rhombohedral CuIn (space group #166); MACE-MPA-0 (machine-learned potential); energy relative to the Imma structure: 75.97 meV/atom
monoclinic MgSn2O4 (space group #12); SevenNet-0 (machine-learned potential); energy relative to the Imma structure: 27.94 meV/atom
stishovite (SiO2) (space group P42/mnm); DFT-PBEsol; energy relative to the Imma structure: 54.10 meV/atom
tetragonal LaAlO3 (space group #140); DFT-PBE (remark: doubtful: it includes the strain energy of another functional's geometry); energy relative to the Imma structure: 0.48 meV/atom
rhombohedral CdTiO3 (space group #161); SevenNet-l3i5 (machine-learned potential); energy relative to the Imma structure: -10.85 meV/atom
Ca3GeS (space group Pm-3m); MACE-MPA-0 (machine-learned potential); energy relative to the Imma structure: 156.2 meV/atom
rhombohedral MgAl2O4 (space group #160); DFT (LDA) (remark: doubtful: it includes the strain energy of another functional's geometry); energy relative to the Imma structure: 5.07 meV/atom
cubic perovskite SrRuO3; SevenNet-l3i5 (machine-learned potential); energy relative to the Imma structure: 30.58 meV/atom
orthorhombic SrSnO3 (space group #63); MACE-MPA-0 (machine-learned potential); energy relative to the Imma structure: 60.89 meV/atom
orthorhombic WMo (space group #65); PET-MAD-S 1.6 (machine-learned potential); energy relative to the Imma structure: 1.99 meV/atom
orthorhombic CoFe (space group #74), initial space group C2/m; PET-OMat-S (machine-learned potential); energy relative to the Imma structure: 0.00 meV/atom
rhombohedral BaSnO3 (space group #167); SevenNet-l3i5 (machine-learned potential); energy relative to the Imma structure: 0.00 meV/atom
hexagonal YAlSe3 (space group #194); PET-OMat-S+D3(BJ) (machine-learned potential); energy relative to the Imma structure: -15.76 meV/atom
cubic PbHfO3; DFT-PBE; energy relative to the Imma structure: 25.70 meV/atom
cubic SrZrO3 (space group Pm-3m); DFT (LDA) (remark: doubtful: it includes the strain energy of another functional's geometry); energy relative to the Imma structure: 63.90 meV/atom